Computed values

O6Sc3Tm (I2_12_12_1) / DFT (r2SCAN) / density 5.35 g/cm³ / energy above competing phases 14 meV/atom
PtRh2Se5 (P-1) / r2SCAN+rVV10 / density 8.50 g/cm³ / energy above competing phases 24 meV/atom / cohesive energy 4.38 eV/atom / states at Fermi level 0.17 per eV per atom
FeMn3Te6 (P-31c) / DFT (r2SCAN) / density 6.25 g/cm³ / energy above competing phases 60 meV/atom / cohesive energy 3.13 eV/atom / states at Fermi level 0.45 per eV per atom
La2FeGe4 (Amm2) / DFT-PBEsol / density 6.98 g/cm³ / states at Fermi level 0.58 per eV per atom
AlFe2S5Sb (P2_1) / r2SCAN+rVV10 / density 4.94 g/cm³ / cohesive energy 3.99 eV/atom
palladium metaarsenate (PdAs2O6) (P-31m) / DFT (r2SCAN) / density 6.15 g/cm³ / energy above competing phases -22 meV/atom
NaCl-type magnesium telluride / r2SCAN+rVV10 / density 4.85 g/cm³ / energy above competing phases 36 meV/atom / cohesive energy 3.15 eV/atom; vs observed: MgTe (phase not stated): cohesive energy = 132 kcal/mol (four-coordinate structure); MgTe (wurtzite, P63mc): density = 3.85 g/cm³
lanthanum disulfide (LaS2) (P4/nmm), non-spin-polarized / r2SCAN+rVV10 / density 5.00 g/cm³ / cohesive energy 5.54 eV/atom / states at Fermi level 0.162 per eV per atom; vs observed: LaS2 (phase not stated): density = 4.83 g/cm³ (293 K), cohesive energy = 377.81 kcal/mol
CoNiTi2 (Pm-3m) / DFT (r2SCAN) / density 6.62 g/cm³ / energy above competing phases 45 meV/atom / cohesive energy 5.05 eV/atom / states at Fermi level 1.00 per eV per atom
PdAl2O4 (P2/m) / r2SCAN+rVV10 / density 5.24 g/cm³ / energy above competing phases 49 meV/atom / cohesive energy 5.86 eV/atom / states at Fermi level 0.06 per eV per atom
Li3LaGa2 (C2/m) / DFT (r2SCAN) / density 4.17 g/cm³ / energy above competing phases 32 meV/atom / cohesive energy 2.77 eV/atom / states at Fermi level 0.47 per eV per atom
NdPd2Sb (Pnma), non-spin-polarized / r2SCAN+rVV10 / density 9.68 g/cm³ / states at Fermi level 0.267 per eV per atom
WBeB (Cmcm) / DFT (r2SCAN) / density 11.07 g/cm³ / energy above competing phases 226 meV/atom / cohesive energy 6.10 eV/atom / states at Fermi level 0.40 per eV per atom
La2Ge2VN5 (P-4) / DFT (r2SCAN) / density 5.38 g/cm³ / energy above competing phases 132 meV/atom / cohesive energy 5.38 eV/atom
SnTi5 (P-3m1) / DFT (LDA) / density 5.96 g/cm³ / energy above competing phases 112 meV/atom / states at Fermi level 1.55 per eV per atom
Ag3HfO5Rh (P-31m) / DFT (r2SCAN) / density 8.10 g/cm³ / energy above competing phases 51 meV/atom / cohesive energy 4.89 eV/atom
MnN3Th2 (Immm) / DFT (r2SCAN) / density 10.76 g/cm³ / energy above competing phases -15 meV/atom / cohesive energy 6.48 eV/atom / states at Fermi level 0.25 per eV per atom; vs observed: density = 10.796 g/cm³ (from lattice constants)
Ca3LaGaSb4 (Pca21) / DFT (r2SCAN) / density 4.80 g/cm³ / energy above competing phases 9 meV/atom / cohesive energy 3.68 eV/atom
SiSe (R3m) / optB86b-vdW / density 4.23 g/cm³ / energy above competing phases 314 meV/atom
Nb2V5Cu3 (P-3m1) / DFT (r2SCAN) / density 7.44 g/cm³ / energy above competing phases 69 meV/atom / cohesive energy 4.76 eV/atom / states at Fermi level 0.79 per eV per atom
AgGa2Pd (C2/m) / DFT (r2SCAN) / density 8.92 g/cm³ / energy above competing phases 29 meV/atom / cohesive energy 3.48 eV/atom / states at Fermi level 0.25 per eV per atom
Sc2NiGa (Fm-3m) / DFT (r2SCAN) / density 5.26 g/cm³ / energy above competing phases 52 meV/atom / cohesive energy 4.44 eV/atom / states at Fermi level 0.57 per eV per atom
Sc3Se3S (P-1) / r2SCAN+rVV10 / density 4.37 g/cm³ / energy above competing phases 15 meV/atom / cohesive energy 5.44 eV/atom / states at Fermi level 0.37 per eV per atom
FNW (P2_1/c) / DFT (r2SCAN) / density 9.51 g/cm³ / energy above competing phases -13 meV/atom / cohesive energy 6.00 eV/atom
BaN3NbSn (P2_1/c) / DFT (r2SCAN) / density 6.23 g/cm³ / energy above competing phases 31 meV/atom / cohesive energy 5.21 eV/atom
BeCN2 (I-4m2) / DFT (r2SCAN) / density 2.15 g/cm³ / energy above competing phases 57 meV/atom / cohesive energy 5.79 eV/atom
Al3B2 (Pn-3m) / DFT (r2SCAN) / density 2.52 g/cm³ / energy above competing phases 313 meV/atom / cohesive energy 4.36 eV/atom / states at Fermi level 0.32 per eV per atom
HMn3Ni (P-4m2) / DFT (r2SCAN) / density 6.87 g/cm³ / energy above competing phases 71 meV/atom / cohesive energy 3.40 eV/atom / states at Fermi level 0.56 per eV per atom
NiSc3O6 (P21/c) / r2SCAN+U / density 4.54 g/cm³ / energy above competing phases 99 meV/atom
Pd2Ir2S5 (P1) / r2SCAN+rVV10 / density 8.42 g/cm³ / energy above competing phases 119 meV/atom / cohesive energy 4.76 eV/atom / states at Fermi level 0.16 per eV per atom
Heusler GaNi2Zr (Fm-3m) / DFT (r2SCAN) / density 8.30 g/cm³ / energy above competing phases 66 meV/atom / cohesive energy 5.00 eV/atom / states at Fermi level 0.80 per eV per atom
BaNi2Cl6 (Fd-3m) / r2SCAN+U / density 3.40 g/cm³ / energy above competing phases 253 meV/atom